r2SCAN meta-GGA gives an additional Cl atom in a-W2C (mean across supercells) (remark: not checked against measurements; the glass itself settled at a saddle, which makes this unsure; a learned potential made the glass) a ZPVE correction to the permeation activation energy, Cl2 gas reference of 0.03 eV. r2SCAN meta-GGA predicts that an additional He atom in a-Ta36Si14N50 (mean across supercells) (remark: not checked against measurements; a cell of the glass isn't fully settled; the settled glass's own saddles weren't calculated, which makes the barrier unsure; a learned potential made the glass) has a zero-point correction to the activation energy of permeation (from He gas) of 0.10 eV.